## AgCuAl2O4 (P-6m2)
DFT (r2SCAN) results
percent change of axes for 1 percent of volume (a): 0.40
percent change of axes for 1 percent of volume (c): 0.21

## LiNbO3-type magnesium metastannate
DFT (r2SCAN) results
electronic permittivity: 3.74
ionic permittivity: 6.83
refractive index: 1.93
birefringence: 0.006
reflectance below the gap: 0.101
electronic polarisability: 6.34 Å³ per formula unit

## AgZnInSe3 (Cm)
r²SCAN+rVV10 and r²SCAN results
mean electronic permittivity: 7.80

## SrSb2O4 (C2/m)
r²SCAN and r²SCAN+rVV10 results
static permittivity: 16

## Li2BaSiS4 (I-42m)
DFT (r2SCAN) results
rms displacement along one axis at 298 K (Li): 0.148 Å
rms displacement along one axis at 298 K (Ba): 0.101 Å
rms displacement along one axis at 298 K (Si): 0.090 Å
rms displacement along one axis at 298 K (S): 0.106 Å

## MgZrRhAl (F-43m)
DFT (r2SCAN) results
highest polar longitudinal frequency: 339 cm-1

## zircon-type scandium orthophosphate
DFT (r2SCAN) results
mean phonon frequency (Sc): 277 cm-1
mean phonon frequency (P): 650 cm-1
mean phonon frequency (O): 527 cm-1

## chalcopyrite BeGeN2, conduction electrons
HSE06+SOC results
Seebeck coefficient at 300 K (doping 1e+18 per cm³): -445 μV/K
Seebeck coefficient at 300 K (doping 1e+19 per cm³): -253 μV/K
Seebeck coefficient at 300 K (doping 1e+20 per cm³): -100 μV/K
Seebeck coefficient at 300 K (doping 1e+21 per cm³): -26 μV/K

## SnGeTe2 (Pnma)
r²SCAN+rVV10 and r²SCAN results
strongest infrared line: 116 cm-1
strongest infrared line's intensity: 205 km/mol
total infrared intensity: 749 km/mol
highest polar longitudinal frequency: 183 cm-1

## LaP3O9 (Cc)
DFT (r2SCAN) results
remark: without LO-TO splitting
top optical phonon: 1306 cm-1

## RhSbS (P213)
DFT (r2SCAN) results
mean longitudinal polar phonon: 28 meV

## wulfenite (PbMoO4) (I41/a)
DFT (r2SCAN) results
energy of formation: -2.0 eV/atom
measured: formation enthalpy = -1051.9 kJ/mol (wulfenite, 298.15 K)